At the r2SCAN level, V3Rh3Ir2 in Immm shows a net spin moment (with spin-orbit coupling) of 1.83 μB per formula unit. At the r2SCAN level, CsHgF5 in Imma shows a net spin moment (with spin-orbit coupling) of 0.16 μB per formula unit. At the r2SCAN level, SrY3Ir in P21/m shows a net spin moment (with spin-orbit coupling) of 0.08 μB per formula unit. According to r2SCAN, Y5Ir4Pd in P4/mmm has a net spin moment (with spin-orbit coupling) of 0.22 μB per formula unit. At the r2SCAN level, Hf2Ni9Ga in P4/mmm shows a net spin moment (with spin-orbit coupling) of 0.51 μB per formula unit. At the r2SCAN+U level, MgW4O12 in P1 shows a net spin moment (with spin-orbit coupling) of 0.73 μB per formula unit. According to r2SCAN+U, U2(PO4)3 in Cc has a net spin moment (with spin-orbit coupling) of 2.82 μB per formula unit. At the r2SCAN level, Sc7Ag2Te2 in Imm2 shows a net spin moment (with spin-orbit coupling) of 2.11 μB per formula unit. According to r2SCAN+rVV10, Y6PtBi2 in P-62m has a net spin moment (with spin-orbit coupling) of 4.45 μB per formula unit. At the r2SCAN level, Y4Au2O in P21/m shows a net spin moment (with spin-orbit coupling) of 0.25 μB per formula unit. According to r2SCAN, Sc6PtGe2Se3 in C2/m has a net spin moment (with spin-orbit coupling) of 0.00 μB per formula unit. According to r2SCAN, KHg2ZnF8 in P-1 has a net spin moment (with spin-orbit coupling) of 0.97 μB per formula unit. According to r2SCAN, Hf2V3Ge in P63/mmc has a net spin moment (with spin-orbit coupling) of 1.01 μB per formula unit. At the r2SCAN level, RaSr3Pd2O4F4 in P4mm shows a net spin moment (with spin-orbit coupling) of 0.17 μB per formula unit. At the r2SCAN level, Ba4YPt3O12 in C2/m shows a net spin moment (with spin-orbit coupling) of 0.46 μB per formula unit. According to r2SCAN, Zr6PtGa in Pm-3 has a net spin moment (with spin-orbit coupling) of 0.77 μB per formula unit. At the r2SCAN level, Pd14CuAu in Amm2 shows a net spin moment (with spin-orbit coupling) of 4.60 μB per formula unit. At the r2SCAN level, LaPd4Bi in F-43m shows a net spin moment (with spin-orbit coupling) of 0.00 μB per formula unit. According to r2SCAN, La7Pt2Te2 in Imm2 has a net spin moment (with spin-orbit coupling) of 0.22 μB per formula unit. At the r2SCAN level, K4CePa3N8 in R-3m shows a net spin moment (with spin-orbit coupling) of 0.00 μB per formula unit. According to r2SCAN+rVV10, Ba6PdSb2N in P21/c has a net spin moment (with spin-orbit coupling) of 0.97 μB per formula unit. At the r2SCAN level, Sc10In3Bi3 in P-62m shows a net spin moment (with spin-orbit coupling) of 1.38 μB per formula unit. At the r2SCAN level, Ni4PtAl in C2/m shows a net spin moment (with spin-orbit coupling) of 2.31 μB per formula unit. According to r2SCAN, HfCo6P4 in P-6m2 has a net spin moment (with spin-orbit coupling) of 3.91 μB per formula unit.